Simulation summary

Task: estimate the hybrid DFT (HSE06) result for Si on Hf's site next to interstitial Cu in monoclinic HfO2 in P21/c (charge +2, spin 1/2, about C1 symmetry, nucleus: Hf with 7 O at 2.04 to 2.26 Å, 3.97 Å from the atom with the most spin) (remark: hardly checked against measurements for such a metal; the isotropic part lacks core polarization).
Answer: A_iso(¹⁷⁷Hf) 2.72 MHz and ¹⁷⁷Hf dipolar HFC A_dip (A∥ = A_iso + 2A_dip) 0.77 MHz